Computed values

At the DFT (r2SCAN) level, a freestanding 0.55 nm thick membrane with (100) surface orientation, made of orthorhombic iridium silicide IrSi (space group Pnma) (6 atomic planes, Si termination top and bottom, bulk-truncated d12(Si–Ir) = 1.00 Å, 300 K, I ∥ [010]) (remark: not checked against measurements) shows a ballistic conductance normalised to width of 3.50 G₀/nm, a ballistic electrical conductance divided by cross-section area of 0.488 ×10¹⁵ S/m², a conductance per unit cross section relative to bulk in the ballistic limit of 0.717 and a (σ/τ)/(σ/τ)_bulk at equal constant τ of 0.425.
At the PBEsol on rescaled r²SCAN geometries level, a free-standing 1.07 nm thick (0001) film of Ru (space group P63/mmc) (5 atomic layers, 300 K, current along [1-100]) (remark: not checked against measurements) shows a ballistic conductance normalised to width of 24.4 G₀/nm, a ballistic electrical conductance divided by cross-section area of 1.78 ×10¹⁵ S/m², a conductance per unit cross section relative to bulk in the ballistic limit of 1.26 and a (σ/τ)/(σ/τ)_bulk at equal constant τ of 1.03.
At the PBEsol on rescaled r²SCAN geometries level, a freestanding 1.05 nm thick membrane with (110) surface orientation, made of cubic RuAl intermetallic (space group Pm-3m) (slab of 5 atomic layers, ordered O adlayer (7.9 atoms/nm²) on the top surface, 300 K, transport along [001]) (remark: not checked against measurements; functionals differ widely on its moments) shows a Sharvin conductance per unit width with EF shifted by -0.2 eV of 18.0 G₀/nm, a Sharvin conductance per unit width with EF shifted by -0.1 eV of 17.7 G₀/nm, a Sharvin conductance per unit width with EF shifted by +0.1 eV of 14.2 G₀/nm and a Sharvin conductance per unit width with EF shifted by +0.2 eV of 13.2 G₀/nm.
According to DFT (r2SCAN), a freestanding 0.71 nm thick membrane with (0001) surface orientation, made of hexagonal tungsten carbide WC (space group P-6m2) (conduction along [1-100] at 300 K, 5 layers of atoms, each face ending in tungsten) (remark: not checked against measurements) has a ballistic conductance normalised to width of 4.70 G₀/nm, a ballistic electrical conductance divided by cross-section area of 0.513 ×10¹⁵ S/m², a conductance per unit cross section relative to bulk in the ballistic limit of 1.94 and a (σ/τ)/(σ/τ)_bulk at equal constant τ of 1.75.
At the DFT (r2SCAN) level, a freestanding 1.35 nm thick membrane with (100) surface orientation, made of cubic Ir (space group Fm-3m) (at 300 K, for charge transport in the [011] direction in a slab of 7 atomic planes) (remark: not checked against measurements) shows a Sharvin conductance per unit width with EF shifted by -0.2 eV of 30.6 G₀/nm, a Sharvin conductance per unit width with EF shifted by -0.1 eV of 30.1 G₀/nm, a Sharvin conductance per unit width with EF shifted by +0.1 eV of 29.9 G₀/nm and a Sharvin conductance per unit width with EF shifted by +0.2 eV of 30.6 G₀/nm.
At the PBEsol + non-self-consistent spin-orbit coupling on rescaled r²SCAN geometries level, a freestanding 1.19 nm thick membrane with (111) surface orientation, made of cubic W (space group Im-3m) (at 300 K, for charge transport in the [10-1] direction in a slab of 13 atomic planes) (remark: not checked against measurements) shows a ballistic conductance normalised to width of 7.13 G₀/nm, a ballistic electrical conductance divided by cross-section area of 0.466 ×10¹⁵ S/m², a conductance per unit cross section relative to bulk in the ballistic limit of 0.566 and a (σ/τ)/(σ/τ)_bulk at equal constant τ of 0.211.
At the RPBE on rescaled r²SCAN geometries level, a freestanding 0.65 nm thick membrane with (11-20) surface orientation, made of hexagonal molybdenum phosphide MoP (space group P-6m2) (at 300 K, for charge transport in the [0001] direction in a slab of 4 atomic planes) (remark: not checked against measurements) shows a Sharvin conductance per unit width with EF shifted by -0.2 eV of 6.89 G₀/nm, a Sharvin conductance per unit width with EF shifted by -0.1 eV of 5.74 G₀/nm, a Sharvin conductance per unit width with EF shifted by +0.1 eV of 5.42 G₀/nm and a Sharvin conductance per unit width with EF shifted by +0.2 eV of 5.83 G₀/nm.
At the PBEsol on rescaled r²SCAN geometries level, a freestanding 0.63 nm thick membrane with (100) surface orientation, made of cubic Mo (space group Im-3m) (slab of 4 atomic layers, ordered Cl adlayer (10.1 atoms/nm²) on the top surface, 300 K, transport along [011]) (remark: not checked against measurements; the adsorbed atoms are so close that they probably repel and overlap) shows a ballistic conductance normalised to width of 5.57 G₀/nm, a ballistic electrical conductance divided by cross-section area of 0.690 ×10¹⁵ S/m², a conductance per unit cross section relative to bulk in the ballistic limit of 0.559 and a (σ/τ)/(σ/τ)_bulk at equal constant τ of 0.330.